Computed values

In experiments on RbHg2 (Imma), the density is 8.06 g/cm³ (KHg2 type). r²SCAN predicts that RbHg2 (#74) has a density of 7.76 g/cm³, a formation energy ΔEcp relative to the most competing phases of -17 meV atom⁻¹, a crystal binding energy relative to isolated atoms of 0.85 eV per atom and a DOS at EF of 0.54 per eV per atom.
r2SCAN+rVV10 gives LaIO4 (#20) a density of 5.77 g/cm³ and a crystal binding energy relative to isolated atoms of 4.74 eV per atom.
r²SCAN gives Zr2RuIrSb2 (#115) a density of 9.44 g/cm³, a formation energy ΔEcp relative to the most competing phases of 35 meV atom⁻¹, a crystal binding energy relative to isolated atoms of 5.86 eV per atom and a DOS at EF of 0.94 per eV per atom.
r2SCAN+rVV10 predicts that RbHgI3 (Ama2) has a density of 4.89 g/cm³, a formation energy ΔEcp relative to the most competing phases of 48 meV atom⁻¹ and a crystal binding energy relative to isolated atoms of 2.04 eV per atom.